Within r²SCAN+rVV10, the band of the bend of CH bonded to two C and Ru (the 8th highest in wavenumber of 8 such; 2 modes per cell) at the reacting site after the step Ru(chd)(CO)3 → Ru(chd)(CO)2* + CO (chd = 1,3-cyclohexadiene) on α-cristobalite SiO2(101) slab bearing 4.9 single silanols (≡Si-OH) per square nanometer of surface (1.6 nm² per periodic cell) (remark: the product may have lower forms) is found to have a band composition (share of the assigned motion) of 68 %.